Simulation summary

HSE06 + Boltzmann transport with a constant mean free path run on Li₂Sb (P6̄2c), at the r2SCAN equilibrium geometry (remark: the same calculation in r2SCAN missed its lab check; this method found a gap on its coarse mesh, which may be false; a component's sign depends on the scattering that is assumed; may not be converged; so anisotropic that a polycrystal's value can lie far from the mean) finished: ordinary RH at 295 K (H ∥ a, low-field limit, negative if electron-like) = 29.2 ×10⁻¹⁰ m³/C, ordinary Hall resistivity per unit field ρH/B at 295 K for weak B along c (negative for electron-like conduction) = -43.2 ×10⁻¹⁰ m³/C, ordinary ⟨RH⟩ (295 K, B → 0, orientation average) = 5.09 ×10⁻¹⁰ m³/C
HSE06 on r²SCAN geometries run on amorphous In-Zn-O with In:Zn = 1:3, O atom (bonded to 2 In and 1 Zn at 1.94 to 2.19 Å), pristine structure from quench run 2 (remark: such values missed their lab check; a learned potential made the glass) finished: ¹⁷O C_Q = 3.04 MHz
CCSD(T)//ωB97X-D3(BJ) run on the gas-phase dissociative ionization e⁻ + MoBr(CO)2 → Mo(CO)2⁺ + Br + 2 e⁻ (remark: not checked against measurements; a large triples correction; a ground state's spin is unsure) finished: 0 K thermochemical threshold energy = 10.53 eV
LAK + Boltzmann transport with a constant mean free path run on CuTe2 (Pa-3), r2SCAN structure (remark: not checked against measurements) finished: three-axis-averaged transverse orbital Δρ/ρ(0) at Bℓ = 100 T nm (ℓ the mean free path) = 1.6 %, three-axis-averaged transverse orbital Δρ/ρ(0) at Bℓ = 1000 T nm (ℓ the mean free path) = 47 %, orbital Δρ∥/ρ0 averaged over three axes at Bℓ = 100 T·nm = 0.88 %, orbital Δρ∥/ρ0 averaged over three axes at Bℓ = 1000 T·nm = 11 %
PBEsol on r²SCAN geometries run on Al₂Cu (I4/mcm), Fe on the Al site (remark: not checked against measurements) finished: E_sol(Fe), μ_Fe = E_bulk(Fe), μ_Al = E_bulk(Al) = 0.94 eV
ωB97M-V//ωB97X-D3(BJ) run on gaseous InI, name: indium monoiodide finished: In 5p contribution to the orbital occupied by the extra electron at the optimized anion geometry = 92 %, I 5p contribution to the orbital occupied by the extra electron at the optimized anion geometry = 5 %, r.m.s. radius of the attached electron's orbital in the geometry-optimised anion = 2.6 angstrom
ωB97M-V/SMD//B3LYP-D4 run on first intermediate in the aqueous cleavage of the Si-H bond of Si(SiH3)(SnH3)(OH)-H (a cluster model of SiGeSn) by OH⁻, 3 further explicit waters, etchant at 1 mol/L, associative path; at this point: adduct finished: Wiberg bond order between the central Si and the leaving H = 0.75, central Si atomic charge (IAO) = 0.81 e, charge of the departing H atom in the intrinsic atomic orbital basis = -0.28 e
ωB97X-D3(BJ) run on gas-phase reaction Ru(chd)(CO)2 + Si(CH3)(OSiH3)3 → Ru(Si(OSiH3)3)(CH3)(chd)(CO)2, second reactant: a molecular model of a methyl; surface modeled: a low-k organosilicate; chd: 1,3-cyclohexadiene finished: q(Ru) (Hirshfeld, reactant 1) = 0.30 e, internuclear distance of the reacting Si–C bond in the second reactant = 1.84 angstrom, Si-C Mayer BO (reacting bond, reactant 2) = 1.22, Hirshfeld charge of the reacting Si atom in the second reactant = 0.57 e
PBE0-D3(BJ)/SMD//B3LYP-D4 with no outer waters run on reaction [La(H₂O)₉]³⁺ + C₂O₄²⁻ ⇌ [La(C₂O₄)(H₂O)₇]⁺ + 2 H₂O in aqueous solution, ligand, in any protonation state: oxalate (remark: the same calculation in ωB97M-V/SMD missed its lab check; the method's mean absolute error on like measurements is 8.8 log units) finished: log₁₀ K_bind (25 °C) = 12.2
r²SCAN+rVV10 run on hydroxylated hexagonal La₂O₃(0001) surface with 10.0 OH/nm², reaction O-H* + HfCl4 → O-HfCl3* + HCl (first ligand exchange), 1.20 nm² simulation cell (remark: this method missed its lab check on barriers; a higher saddle may lie on the way; a lower path may exist; other bonds change too; the saddle may be that of another motion) finished: activation energy from the adsorbed state = 1.97 eV, apparent activation energy (TS relative to the separated reactants) = -1.96 eV, reverse barrier height with respect to an intermediate = 1.92 eV
HSE06 run on HfO₂/nitrided SiO₂ bilayer on a (001)-oriented silicon substrate, Si atom (bonded to 1 O at 1.66 Å and 2 Si at 2.35 to 2.36 Å; 0.0 Å from the defect's centre; 0.4 Å into the Si from the Si/SiO2 interface at the channel's upper face) at a Si dangling bond (backed by two Si and one O) (charge 0; spin moment 1 μB; 0.4 Å into the Si from the Si/SiO2 interface at the channel's upper face) in a stack (remark: one small model of the interface) finished: IAO partial charge on Si in the ground state = 0.55 e
r2SCAN run on amorphous indium gallium zinc oxide with an atomic ratio of In:Ga:Zn = 1:1:2, Zn atom (bonded to 4 O; 3.55 Å from the defect) at an O vacancy holding one H (charge -1; as H on metal; the missing O was bonded to 2 In and 2 Zn; nearest metals In at 1.7 Å, Zn at 1.9 Å, Zn at 2.0 Å, Zn at 2.6 Å and Zn at 3.3 Å) (remark: not checked against measurements; a learned potential made the glass; it may ionize in a larger cell; metals trap two of the electrons, and in HSE06 such forms are almost never as stable as charge +1; includes a lasting rearrangement of the glass; without the cell's charged background, about 0.2 eV higher per unit of positive charge; with the core hole its sign may differ) finished: Zn 1s binding energy shift without final-state effects, relative to the Zn average in the defect-free film = 0.18 eV, initial-state contribution to the Zn 1s binding energy shift, referenced to the same atom with no defect present = 0.07 eV
HSE06-D3(BJ)//r²SCAN+rVV10 run on a-SiO₂ (4.1 OH/nm²), reaction GeH4 → GeH3* + H* (with the H going to the surface's O, opening one of the surface's Si-O bonds), 1.45 nm² periodic slab model (remark: r2SCAN+rVV10 missed its lab check on barriers; one patch of a glass that a learned potential made; the reference surface relaxed to a lower form; the slab has a lower form) finished: activation barrier from the adsorbed state = 2.39 eV, apparent barrier (transition state vs. separated reactants) = 1.98 eV
detailed balance with unit sticking on rev-vdW-DF2 run on PtCl2(CO)2 adsorbed on Si-terminated PtSi(011) (axes b < a < c) (remark: this method missed its lab check on binding energies; a pose with a barely broken bond is lower; some starts fell apart, so it may be short-lived) finished: log10 of the rate constant for desorption in s⁻¹ at 200 °C = -1.2, log10 of the rate constant for desorption in s⁻¹ at 300 °C = 1.9, log10 of the rate constant for desorption in s⁻¹ at 400 °C = 4.1
r²SCAN+rVV10 run on free-standing ZrO₂ slab (parent phase: polar orthorhombic Pca21, orientation: (110), cation layers: 8), c as the polar axis, 3 O removed from each side per 37 Å² cell, 2 F added for every O removed (remark: not checked against measurements; it may have no barrier to the lower form; only metastable) finished: mean bond length of F bound to 1 cation (at the face with the higher vacuum level) = 1.88 Å, mean Bader charge of F bound to 1 cation (at the face with the higher vacuum level) = -0.64 e, average metal–fluorine bond distance for F bonded to 2 cations on the side with the higher vacuum level = 2.17 angstrom, mean atoms-in-molecules (AIM) charge per F atom bonded to 2 cations at the face whose vacuum level lies higher = -0.76 e, average metal–oxygen bond distance for O bonded to 3 cations on the side with the higher vacuum level = 2.08 angstrom, mean atoms-in-molecules (AIM) charge per O atom bonded to 3 cations at the face whose vacuum level lies higher = -1.30 e
ωB97M-V/SMD//B3LYP-D4 run on aqueous cleavage of the Si-O bond of Si(CH2NH2)(OH)2-OSiH3 (a cluster model of a low-k film or a silane's monolayer) by HF, with 3 extra explicit water molecules and 1 M etchant, via an associative route (remark: this method missed its lab check; the change with temperature is unreliable) finished: effective activation Gibbs energy at 80 °C (maximum rise above the lowest preceding minimum, reactants included) = 48.7 kJ/mol, log10 of the Eyring rate constant per bond (s⁻¹) at 80 °C and 1 M etchant = 5.7
HSE06 run on HfZrO4 (Pc), Cu on Hf's site, polar orthorhombic phase, Hf and Zr in alternate (001) planes, charge 0, spin 3/2, about C1 symmetry, nucleus: O with 1 Cu at 2.03 Å, 1 Hf at 2.36 Å and 1 Zr at 2.37 Å, 2.03 Å from the atom with the most spin (remark: a lower, rearranged state exists) finished: ¹⁷O A_iso = -30.7 MHz, anisotropic ¹⁷O hyperfine coupling constant b (A∥ = a + 2b) = -40.4 MHz, ¹⁷O CQ = -13.6 MHz, ηQ = 0.38, atomic spin population (Voronoi partitioning) = 0.963 electrons, PAW-sphere s spin population of the atom = 0.018 electrons
HSE06 on r²SCAN geometries run on Si (Fd-3m), Si vacancy at the perfect 60° dislocation, Burgers vector 1/2⟨110⟩, line along ⟨110⟩, glide plane (111), core structure: glide set, with a 5/7 ring and its core atoms paired along the line, one defect per 15.4 Å of line (remark: the same calculation in r2SCAN missed its lab check) finished: binding energy to the dislocation in charge state 0 (positive = attractive) = 3.64 eV
r²SCAN+rVV10//rev-vdW-DF2 run on reaction Ru(C6H6)(tmm)(g) + 2 N2H4(g) → Ru(s) + C6H6(g) + 4 HCN(g) + 5 H2(g), tmm: trimethylenemethane (remark: this method missed its lab check, putting depositions too far uphill) finished: electronic energy change of the reaction, ΔE = 3.89 eV, ΔG_rxn (200 °C, each gas at 1 bar) = -2.10 eV, ΔG_rxn (300 °C, each gas at 1 bar) = -3.07 eV, ΔG_rxn (400 °C, each gas at 1 bar) = -4.06 eV
r²SCAN+rVV10 with PBEsol's Born charges and ε∞ run on anatase TiO2 with 1 Be for Ti and 1 O vacancy in 12 formula units, lowest arrangement found, stress-free, space group Cm, the ideal anatase cell's axes a ≤ b, single domain at 0 K and fixed strain (remark: this method missed its lab check) finished: ΔD/(ε0 ΔE) along a between E = ±1 MV/cm = 43.9, change in a-axis polarization from 0 to 1 MV/cm = 3.80 μC/cm², energy-storage density W at E = 1 MV/cm (E ∥ a) = 1.89 J/cm³
PBEsol on r²SCAN geometries run on SiC (F-43m), slip by 1/2[1-10] on (111), in the shuffle set, under 3% tensile strain along the plane's normal, counting the work against that constant stress (remark: not checked against measurements) finished: unstable stacking fault energy γ_usf with in-plane relaxation also allowed = 3267 mJ/m²
PBEsol ΔSCF on r²SCAN+rVV10 geometries run on (101̄0) surface of AlN with one NH₂ group bound to each outermost aluminum atom and one hydrogen atom to each outermost nitrogen atom, surface Al atom (bonded to 4 N; 2.7 Å below the surface's top heavy atom; one of 6 alike) (remark: its lab check passed, but had no case like this; its calibration, in a metal, may not carry over) finished: Al 2p3/2 BE (vs. E_vac, one-point calibration to experiment) = 77.36 eV
PW6B95-D3(BJ)//ωB97X-D3(BJ) run on reaction intermediate for the protolytic cleavage IrF₆ + HI → IrF₅I + HF (gas phase), quartet, whose only reacting bonds are the old Ir-F and the new H-F (remark: not checked against measurements; strong spin-orbit coupling is left out) finished: ΔH_298 with respect to the isolated reactants = -54.8 kJ/mol
HSE06 on r²SCAN geometries run on amorphous In-Ga-Zn oxide (In:Ga:Zn = 4:2:3), O atom (bonded to 3 In; 3.61 Å from the defect) at interstitial H (charge -1; as H on metal; nearest metals In at 1.9 Å, In at 2.1 Å, In at 3.0 Å, Zn at 3.3 Å and Ga at 3.6 Å) (remark: such values missed their lab check; a learned potential made the glass; usually not the lowest form at this charge) finished: ¹⁷O C_Q = 6.12 MHz